Computed values

formula; symmetry; case; method; remark; ⁹¹Zr isotropic hyperfine coupling constant [MHz]
HfZrO4; Pc, #7; gallium–hydrogen complex (Ga_Hf–H_i), polar orthorhombic phase, Hf and Zr in alternate (001) planes, charge -1, spin 1/2, about C1 symmetry, nucleus: Zr with 7 O at 2.03 to 2.28 Å, 3.28 Å from the atom with the most spin; r²SCAN on HSE06 geometries; "this charge is never the stable one; the isotropic part is numerically unsure by about 3 MHz; the isotropic part lacks core polarization; in a test radical the isotropic part was over 25% off the all-electron value"; -2.73
monoclinic ZrO2; P2_1/c, #14; silicon–vacancy complex (Si_Zr–V_O), charge +1, spin 1/2, on the O site with 3 Zr at a mean 2.09 Å, about C1 symmetry, nucleus: Zr with 6 O at 2.04 to 2.35 Å, 3.82 Å from the atom with the most spin; DFT-HSE06; "hardly checked against measurements for such a metal; this charge is never the stable one; much of the isotropic part may be the PAW potential's error; the isotropic part is numerically unsure by about 3 MHz; the orbital term is left out, and may be large; the isotropic part lacks core polarization"; -124